First-principles data

tetragonal Ti3BC3 in P4/mmm by HISS => C33 652.9 GPa, C44 168.0 GPa, Hill-averaged Poisson ratio 0.199, polycrystalline longitudinal elastic wave velocity vl 10.44 km s⁻¹, aggregate shear-wave velocity VS 6.403 km s⁻¹, Debye temperature (elastic) 988.0 K
rhombohedral Sr2Au3Pb in R-3m by GGA-PBEsol => C33 99.33 GPa, C44 23.41 GPa, Hill-averaged Poisson ratio 0.343, polycrystalline longitudinal elastic wave velocity vl 2.967 km s⁻¹, aggregate shear-wave velocity VS 1.451 km s⁻¹, Debye temperature (elastic) 167.9 K
tetragonal AgGa4AlTe8 in P-42m by LDA => C33 50.08 GPa, C44 20.99 GPa, Hill-averaged Poisson ratio 0.289, polycrystalline longitudinal elastic wave velocity vl 3.313 km s⁻¹, aggregate shear-wave velocity VS 1.806 km s⁻¹, Debye temperature (elastic) 193.7 K
tetragonal NaInSnO4 in I-4 by GGA-PBEsol => C33 40.72 GPa, C44 21.75 GPa, Hill-averaged Poisson ratio 0.350, polycrystalline longitudinal elastic wave velocity vl 3.583 km s⁻¹, aggregate shear-wave velocity VS 1.719 km s⁻¹, Debye temperature (elastic) 219.1 K
LiCu2VSe4 in P-42m by GGA-PBEsol => C33 33.22 GPa, C44 3.18 GPa, Hill-averaged Poisson ratio 0.310
rhombohedral CsYIn2Br6 in R3 by GGA-PBEsol => C33 12.79 GPa, C44 4.54 GPa, Hill-averaged Poisson ratio 0.427, polycrystalline longitudinal elastic wave velocity vl 1.982 km s⁻¹, aggregate shear-wave velocity VS 0.705 km s⁻¹, Debye temperature (elastic) 70.13 K
TaHfVN3 in P-6 by GGA-PBEsol => C33 636.0 GPa, C44 140.8 GPa, intraband plasma frequency ωp (isotropic average) 3.157 eV, ħω_p,ab 2.918 eV, bare c-axis plasma frequency ωp,c 3.589 eV, orientation-averaged ρλ product 19.59 10⁻¹⁶ Ω m²
Ti3Mo3IrCu in R3 by GGA-PBEsol => C33 309.6 GPa, C44 120.8 GPa, Hill-averaged Poisson ratio 0.306, polycrystalline longitudinal elastic wave velocity vl 5.978 km s⁻¹, aggregate shear-wave velocity VS 3.159 km s⁻¹, Debye temperature (elastic) 428.5 K
rhombohedral InGa3AsSb3 in R3m by GGA-PBEsol => C33 104.0 GPa, C44 25.02 GPa, Hill-averaged Poisson ratio 0.275, theoretical Vickers hardness (Hv, empirical model) 4.088 GPa, polycrystalline longitudinal elastic wave velocity vl 3.964 km s⁻¹, aggregate shear-wave velocity VS 2.207 km s⁻¹
trigonal Zn2SeCl2 in P-3m1 by PBEsol+D3 => C33 43.47 GPa, C44 12.06 GPa, Hill-averaged Poisson ratio 0.271
KAgPbF6 in P312 by HSE06 => C33 17.81 GPa, C44 9.24 GPa, Hill-averaged Poisson ratio 0.324, polycrystalline longitudinal elastic wave velocity vl 2.649 km s⁻¹, aggregate shear-wave velocity VS 1.352 km s⁻¹, Debye temperature (elastic) 167.2 K
trigonal TaPt2S2Se4 in P3m1 by rVV10 => C33 36.05 GPa, C44 15.52 GPa, Hill-averaged Poisson ratio 0.267
rhombohedral Ba2AuP in R-3m by GGA-PBEsol => C33 34.51 GPa, C44 22.53 GPa, Hill-averaged Poisson ratio 0.286, polycrystalline longitudinal elastic wave velocity vl 2.881 km s⁻¹, aggregate shear-wave velocity VS 1.576 km s⁻¹, Debye temperature (elastic) 160.4 K
trigonal NbMo3C2N2 in P-3m1 by GGA-PBEsol => C33 818.4 GPa, C44 262.8 GPa, Hill-averaged Poisson ratio 0.228, polycrystalline longitudinal elastic wave velocity vl 8.779 km s⁻¹, aggregate shear-wave velocity VS 5.215 km s⁻¹, Debye temperature (elastic) 791.5 K
tetragonal RuAsO4 in I41md by r²SCAN => C33 567.3 GPa, C44 124.3 GPa, Hill-averaged Poisson ratio 0.287, polycrystalline longitudinal elastic wave velocity vl 7.601 km s⁻¹, aggregate shear-wave velocity VS 4.155 km s⁻¹, Debye temperature (elastic) 638.5 K
NbAg4 in I4/m by HSE06 => C33 150.7 GPa, C44 41.51 GPa, Hill-averaged Poisson ratio 0.374, polycrystalline longitudinal elastic wave velocity vl 4.022 km s⁻¹, aggregate shear-wave velocity VS 1.802 km s⁻¹, Debye temperature (elastic) 233.5 K